When gaseous NHBr2⁻ (doublet, in loosely held pieces, anion of: dibromoamine) is calculated with ωB97X-D3(BJ), the r(N-H) is 1.049 Å and the shortest N–Br distance is 1.826 Å.